First-principles data

We ran HISS on oxygen vacancy near the a-Al2O3/a-InGaZnO4 interface (1.5 Å into the a-InGaZnO4 from interface 1) (remark: one site in one model; shallow levels aren't counted; a nearby site is lower; a lower state of another sort isn't counted; the carrier is trapped on other atoms nearby; a lower structure may be missing) and found that its q(E_F = E_VBM), a-InGaZnO4 is 2 e and its charge state of lowest formation energy at the conduction band minimum of amorphous InGaZnO4 is 0.00 e.

We ran TASK on an O vacancy decorated with 2 Cl near the interface of amorphous SiO2 on amorphous InGaZnO4 (model no. 2) (1.2 Å into the a-InGaZnO4 from interface 1) (remark: one site in one model; shallow levels aren't counted; includes a wider rearrangement of the stack) and found that its q(E_F = E_VBM), a-InGaZnO4 is 2 e and its charge state of lowest formation energy at the conduction band minimum of amorphous InGaZnO4 is 0.00 e.